First-principles data

DD-RSH-CAM gives Sr on Ge's site in α-quartz GeO2 in P3121 (remark: this charge state isn't settled) a nearest-neighbour distance dNN of Sr (neighbour: O), charge -1 of 2.27 Å, a Δr(Sr) from the lattice site, q = -1 of 1.20 Å, a nearest-neighbour distance dNN of Sr (neighbour: O), charge -2 of 2.28 Å and a Δr(Sr) from the lattice site, q = -2 of 0.26 Å.